Simulation summary

Q: What does GAM give for Hg2MgSTe2 in I-4m2 (under biaxial strain of +0.5% in the (110) plane)?
A: The calculated E_g is 0.16 eV.